Calculations on Zn2Pt3O8 (P63mc) with r2SCAN meta-GGA yield a formation energy of -0.93 eV per atom.
Calculations on Hf₆SbTe (C2, No. 5) with r2SCAN meta-GGA yield a formation energy of -0.42 eV per atom.
With r2SCAN+rVV10, we obtain for Tl3NbS4 (I-43m) a formation energy of -0.77 eV per atom.
Calculations on Ni2PtGa3 (Cmmm) with DFT (PBE) yield a formation energy of -0.47 eV per atom.